A neutral C vacancy in LiBC2O4F2 (space group Cmcm) (40-atom cell) was studied in HSE06 hybrid DFT, where its calculated largest spacing between adjacent energy levels near the Fermi level equals 4.778 eV and its calculated energy gap between occupied and unoccupied states equals 4.778 eV.

The neutral point defect v_{Nb} in NbSiSe (space group P4/nmm) (supercell size: 48 atoms) was studied in r2SCAN+SOC, where its mean density of states in a window of roughly ±0.4 eV centred on EF equals 0.353 states/eV per atom.

CsHg₂GaTe₄(0 0 1) (space group I222) (film 18.9 angstroms in thickness) was studied in rMS-RPBEl (remark: doubtful: it includes the strain energy of another functional's geometry), where its specific surface energy equals 0.02 J m⁻².

Bi substituting for Cu in Ba2CuO3 (space group Immm) (1 in 5) was studied in DFT (PBEsol), where its ΔE_sub equals 0.29 eV.

SrYSe₂F(1 0 0) (space group P4/nmm) (film 8.1 angstroms in thickness) was studied in mBEEF, where its EA equals 3.68 eV.

Within r2SCAN meta-GGA, LaAu₂AgAl₂(101̄0) (space group P3̄m1) (film 11.5 angstroms in thickness) is found to have a specific surface energy of 1.36 J m⁻².

Within mBEEF, the point defect Ni_{Cu} in CaCuAs (space group P31m) (on 1 of 9 sublattice sites) is found to have a net μ_spin per cell of 1 Bohr magnetons and a highest spin magnetic moment among all atomic sites of 0.780 Bohr magnetons.

niobium(IV) carbide (NbC) (space group P6̄m2) was studied in r2SCAN+rVV10, where its mean density of states in a window of roughly ±0.4 eV centred on EF equals 0.716 states/eV per atom.

CdInGaGeN₄ (space group I4̄) was studied in MACE-MPA-0+D3(BJ) (machine-learned potential), where its Voigt–Reuss–Hill shear modulus equals 63.65 GPa, its E_Hill equals 167.5 GPa, its ω_max(Γ) of the simulation cell equals 695.2 cm^-1, its formation energy referenced to the I4̄2m phases of CdIn₂GeN₄ and CdGa₂GeN₄ equals -15.19 meV atom⁻¹, its Voigt-Reuss-Hill Poisson ratio ν_VRH equals 0.316 and its longitudinal wave speed cL in a polycrystal equals 5.966 km s⁻¹.

A neutral O vacancy in RaMnTeO6 (space group P312) (27-atom cell) was studied in r2SCAN meta-GGA, where its average outward displacement of the defect's nearest neighbors equals 0.002 angstrom and its maximum host-atom displacement Δr_max equals 0.206 angstrom.

Within r2SCAN+SOC, InAsF₆(112̄0) (space group R3̄) (film 15.2 angstroms in thickness) (remark: doubtful: it includes the strain energy of another functional's geometry) is found to have a specific surface energy of 0.09 J m⁻².

Within HSE06 hybrid DFT, the neutral point defect Al_{Cu} (next to 8 Al, 3 Cu and 3 Ni) in CoNi₂Cu₃Al₆ (space group Cmmm) (vs. pure elements, 24 atoms/cell) (remark: doubtful: it includes the strain energy of another functional's geometry) is found to have an E_f of 1.32 eV.

TiRu₅Si₄ (space group P4/mmm) was studied in DFT-LDA (remark: doubtful: it includes the strain energy of another functional's geometry), where its ΔEf equals -0.72 eV/atom.

Within DFT (PBEsol), Ta₇Cr₆(101̄1) (space group R3̄m) (film 8.4 angstroms in thickness) is found to have a work function Φ of 4.21 eV.

Within r2SCAN meta-GGA, RuSb(0 1 0) (space group Pnma) (film 3.8 angstroms in thickness) is found to have a specific surface energy of 0.96 J m⁻².

NaLa₂TlS₄ (space group P2/m) was studied in HSE06 hybrid DFT, where its calculated energy gap equals 2.43 eV.